DFT-PBE gives the ZrMnAuIn(110) surface [P4mm] (t_film = 7.4 Å) an electron work function of 4.13 eV.